TASK on r2SCAN geometries run on β-Ga2O3 (space group C2/m) doped with 3.2×10²¹ cm⁻³ Cl (5.56% substitution on the O sublattice), periodic array of neutral dopants, site beside 3 Ga (1 of them tetrahedral), at the undoped r2SCAN lattice, no spin-orbit coupling (remark: not checked against measurements) finished: carrier group velocity at the Fermi surface divided by that of the pristine host band, corrected for the array's zone folding = 0.92, spectral weight of the unfolded band at the Fermi surface = 83 %, Cl band character at E_F = 2.4 %, replaced-atom character of the undoped band at the Fermi surface = 3.0 %
TASK on r2SCAN geometries run on SiGe (space group F-43m) doped with Tl to 1.5×10²¹ cm⁻³ (6.25% substitution of Si), chemically ordered alloy, periodic neutral impurities, r2SCAN lattice of the undoped host, spin-orbit coupling neglected (remark: not checked against measurements; the mass is rough, as the band is strongly mixed) finished: carrier group velocity at the Fermi surface divided by that of the pristine host band, corrected for the array's zone folding = 0.96
TASK on r2SCAN geometries run on InGaZnO4 (R3m) containing 1.4×10²¹ cm⁻³ of Sb_Zn defects (11.1% of Zn sites), gallium and zinc occupying different crystal layers, neutral dopant superlattice, r2SCAN cell parameters of the undoped host, SOC excluded (remark: not checked against measurements) finished: carrier group velocity at the Fermi surface divided by that of the pristine host band, corrected for the array's zone folding = 0.91, spectral weight of the unfolded band at the Fermi surface = 83 %, Sb band character at E_F = 3.7 %, replaced-atom character of the undoped band at the Fermi surface = 0.8 %
r2SCAN run on Al-doped 4H-SiC (P6₃mc, 0.781% of Si sites substituted, 3.8×10²⁰ cm⁻³), periodic neutral impurity centers of 3m symmetry, hexagonal site with a first shell of 4 C, pristine r2SCAN lattice vectors, non-SOC calculation (remark: not checked against measurements; another form is close in energy, and other methods may prefer it) finished: carrier group velocity at the Fermi surface divided by that of the pristine host band, corrected for the array's zone folding = 0.96, spectral weight of the unfolded band at the Fermi surface = 70 %, Al band character at E_F = 1.9 %, replaced-atom character of the undoped band at the Fermi surface = 0.2 %